{"compound": "an O vacancy with added 2 H near the interface of amorphous HfO2 on amorphous SiO2", "system": "5.5 Å into the amorphous SiO2 from interface 1", "method": "TASK", "remark": "one site in one model; one charge is only metastable; the passivant doesn't stay bonded at the defect; its depth differs with its charge; the same calculation in HSE06 missed its lab check", "(+3/+2) charge transition level above the a-HfO2 VBM [eV]": -1.19}